compound  space group  case  method  remark  result
SiSn  F-43m  (110) surface, 8.6 Å film, hydrogen-capped  DFT (PBE)  -  distance between the slab's top and bottom atomic planes, not counting H 6.368 Å; minimum interatomic distance excluding H atoms 2.604 Å
Ag (elemental silver)  -  (111)-cut slab, about 12 Å thick, with aluminum in place of the outermost silver  DFT (PBEsol)  -  electron work function 4.32 eV
BN (boron nitride)  P-6m2  ultrathin sheet, thickness of 4 layers  DFT (LDA)  -  cleavage energy E_cl 0.19 J/m^2
SnGe2N4  Pm  Ge_Sn^{0} center (site 2 of 2), 28-site supercell, all Δμ = 0 relative to the elemental phases  DFT (PBE)  -  formation enthalpy -1.31 eV
CsLaSi4  C2221  -  DFT (PBEsol)  -  average volume per atom 23.9 Å3/atom
R8 silicon  R-3  Ge_Si center (site 2 of 2), 1 out of 32  DFT (PBEsol)  doubtful  substitutional energy 0.16 eV
HgZnSSe (11-20) surface  P3m1  6.1 Å thick film  RPBE  -  CBM depth below vacuum 3.79 eV
Zr4WC5  R-3m  Hf substituting for Zr (site 1 of 2), 1 in 16  DFT (r2SCAN)  -  electronic density of states near the Fermi level (within about 0.4 eV) 0.212 states/eV per atom